First-principles data

Ti2HgBr4 (titanium mercury bromide) (C2/m, monoclinic), neutral antisite mercury on the titanium sublattice, 28-atom cell, chemical potentials of the pure elements; AM05 (remark: doubtful: it includes the strain energy of another functional's geometry); formation energy E_f 2.74 eV
Sc3InO2 (Pmmn), Cd substituting for In, 1 in 4; r2SCAN meta-GGA; a 3.510 Å; unit-cell parameter b 10.63 Å; lattice constant c 5.760 Å; mean dopant–neighbour distance over the 6 closest atoms 3.054 Å; volume change per atom -0.552 %
BaVAs2O8 (C2/m), (100) surface, 4.1 Å film; vdW-DF2; net magnetic moment μ 0.03 μB/atom
Ca4NBiSe (Cmcm), neutral H interstitial, 28-atom cell, from the pure elements; r²SCAN+SOC (remark: doubtful: it includes the strain energy of another functional's geometry); formation energy E_f 0.87 eV
CaVGe3 (calcium vanadium germanide) (P63/mmc, hexagonal), (11-20) facet, 6.1 Å slab; HISS; calculated band gap 0.00 eV
Hg3ZnS2Se2 (Pmm2, orthorhombic), bromine at the selenium position, substituted fraction x = 1/8; DFT (PBEsol) (remark: doubtful); substitution energy -0.02 eV
Y8Cu3Au3Zn2 (I4/mmm); DFT (PBEsol); V/N 21.4 Å³/atom
ScTa2Fe9 intermetallic (C2/m, monoclinic), lead at the tantalum position, substituted fraction x = 1/6; HSEsol; density of electronic states g(E) within roughly 0.4 eV on either side of the Fermi level 0.405 states/eV per atom; degree of spin polarisation around E_F -3.24 %; net μ_spin per cell 59.4 Bohr magnetons; maximum local spin moment 2.848 Bohr magnetons
FeIr7 intermetallic (Fm-3m, cubic), neutral iridium vacancy (site 1 of 3), supercell of 32 atoms, under iridium-rich conditions; HSE06 hybrid DFT (remark: doubtful: it includes the strain energy of another functional's geometry); formation energy E_f 3.01 eV
RaZnPF (P4/nmm), Ba substituting for Ra, 12.5% Ba; HSE06 hybrid DFT; a 4.209 Å; lattice constant c 9.750 Å; mean dopant–neighbour distance over the 4 closest atoms 2.624 Å; volume change per atom -0.676 %
Y5InAl4 intermetallic (P4/mmm, tetragonal), (110) facet, 10.1 Å slab; PET-OMAD-S (machine-learned potential); surface energy σ 1.13 J m-2
BaSr2InO (barium strontium indium oxide) (P4/mmm, tetragonal); BLYP; density of electronic states g(E) within roughly 0.4 eV on either side of the Fermi level 0.664 states/eV per atom
Nb5VW4 intermetallic (P4/mmm, tetragonal), (101) facet, 12.5 Å slab; vdW-DF3-opt1; density of electronic states g(E) within roughly 0.2 eV on either side of the Fermi level 1.027 states/eV per atom
MgZrZnSn intermetallic (P-1, triclinic); HSE06 hybrid DFT; calculated band gap 0.00 eV
Sc2Zn intermetallic (I4/mmm, tetragonal), (100) facet, 4.9 Å slab; DFT-LDA (remark: doubtful: it includes the strain energy of another functional's geometry); surface energy σ 1.72 J m-2
Ga5AlN3Sb3 (Cm, monoclinic); TASK; m_e* 0.12 m_0
MgCd2SSe2(100) surface (Cmc21, orthorhombic), 6.3 Å slab; HSE03; calculated band gap 2.94 eV
Co6AgCu intermetallic (C2/m, monoclinic); DFT (PBEsol); a 7.989 Å; unit-cell parameter b 3.545 Å; lattice constant c 7.148 Å
BeZnS2 (beryllium zinc sulfide) (I-42d, tetragonal), (110) facet, 7.2 Å slab; MS0; ionization potential 6.62 eV
Cu6Zn5Ge (copper zinc germanide) (P2/m, monoclinic), (001) facet, 6.4 Å slab; r2SCAN meta-GGA; calculated band gap 0.00 eV
Ta5RhPt4 (P4/mmm), (101) surface, 5.5 Å film; HSE06 hybrid DFT (remark: doubtful: it includes the strain energy of another functional's geometry); surface energy σ 2.71 J m-2
HfIrCoAl intermetallic (F-43m, cubic), (110) facet, 8.7 Å slab; HSE06 hybrid DFT (remark: doubtful); work function Φ 4.21 eV
Ni2SnAs (nickel tin arsenide) (Pmmn, orthorhombic), cadmium at the tin position, substituted fraction x = 1/8; rVV10; density of electronic states g(E) within roughly 0.4 eV on either side of the Fermi level 0.533 states/eV per atom
Ca2Pt4GaSn3 intermetallic (P-4m2, tetragonal), neutral interstitial hydrogen atom, 30 atoms per supercell; r2SCAN meta-GGA; maximum host-atom displacement 0.250 Å